A P-on-Ga antisite (P_Ga) in zincblende gallium monophosphide in F-43m, no. 216 (charge 0, C3v symmetry) was studied in r²SCAN, where its mean distance from P to 3 P neighbours (for the defect's P, 64-site cell, one k-point) equals 2.226 Å and its net spin moment equals 0 μB.